Calculations on a C_N^× center (site 2 of 2) in Hf7TiC6N2 in No. 8 (32-atom host supercell) with r²SCAN yield a density of states within about 0.4 eV of the Fermi level of 0.134 states/eV per atom.

With r2SCAN+SOC, we obtain for a (001) slab of TiNbSb in No. 129 (17.6-Å-thick slab) a work function of 3.8 eV.

Calculations on Gd substituting for Nb in fergusonite YNbO4 in C2/c (1 in 4) with PBEsol yield a substitution energy of 3.5 eV.

With r²SCAN, we obtain for a (100) slab of SrAg2GaSi in No. 107 (8.9-Å-thick slab) a density of states within about 0.2 eV of the Fermi level of 0.305 states/eV per atom.

With HSE06, we obtain for a V_Al^× center in Zr4GaAl in No. 124 (24-atom host supercell) a density of states within about 0.4 eV of the Fermi level of 0.772 states/eV per atom.

Calculations on Sn2Ge3STe4 in No. 8 with HSE06 yield an onset of strong absorption (10 per μm) of 0.998 eV, a reflectance at 589 nm of 73.13 %, a refractive index at 589 nm of 5.288, an extinction coefficient at 589 nm of 6.259, a refractive index at 193 nm of 1.224 and an extinction coefficient at 193 nm of 2.311.

With HSE06, we obtain for a W_Pt^× center (site 2 of 5) in WPt14Pd in No. 123 (supercell size: 32 atoms, reference: pure elements) (remark: doubtful: it includes the strain energy of another functional's geometry) a defect formation energy of -0.3 eV.

With r²SCAN, we obtain for a Zn_Ti center in β-Ti3Au in No. 223 (on 1 of 24 sublattice sites) a lattice constant a of 5.083 Å, a mean distance from the doped site to its 14 nearest neighbours of 2.950 Å and a change in volume per atom of -0.203 %.

With LDA, we obtain for a (110) slab of Cs2Ga2As2O in No. 12 (11.4-Å-thick slab) (remark: doubtful: it includes the strain energy of another functional's geometry) a surface energy of 0.5 J/m².

Calculations on a Zn_In center in Hf6In2S in No. 225 (on 1 of 8 sublattice sites) with r²SCAN yield a substitution energy of 1.0 eV.

With SOGGA11, we obtain for Ti substituting for In in MgAg2InF7 in Imma (1 in 4) (remark: doubtful: the moment doesn't fit the electron count, so bands are partly filled on this k-mesh) a calculated widest gap near the Fermi level of 2.483 eV and a calculated gap between filled and empty levels of 0.000 eV.

Calculations on an Al_Sn center in Zr3SnN in No. 63 (on 1 of 6 sublattice sites) with r²SCAN yield a substitution energy of 0.2 eV.

With EAM (force field), we obtain for CoNi5Al9 in No. 146 a highest zone-centre vibration of the computed cell of 330.6 cm⁻¹ and an energy of mixing from Co2Al3 and Ni2Al3 in the P-3m1 structure of 0.245 meV/atom.

With OFR2, we obtain for a Sc_Zr center (next to 4 Mg and 8 Zr) in MgZr4Zn in No. 123 (on 1 of 16 sublattice sites) (remark: doubtful: it includes the strain energy of another functional's geometry) a substitution energy of -0.4 eV.

Calculations on a neutral Ta-on-W antisite (next to 3 Se and 3 Te) in TaW3Se5Te3 in Pm (24-atom cell, from the pure elements) with rVV10 yield a defect formation energy of -0.8 eV.

With AM05, we obtain for a Sb_Br^× center in Sr3SbBr3 in No. 221 (28-atom host supercell) (remark: doubtful: the moment doesn't fit the electron count, so bands are partly filled on this k-mesh) a net spin moment of the cell of 1.848 μB and a largest spin moment on one atom of 0.460 μB.